DFT results

substitutional Ti at the Ni site of the Σ5 (210)[001] symmetric tilt grain boundary in CsCl-type NiAl, one solute atom per 0.73 nm² / PBEsol (remark: not checked against measurements) / minimum segregation energy over all sites, relative to a substitutional site in bulk NiAl (negative if bound) -1.01 eV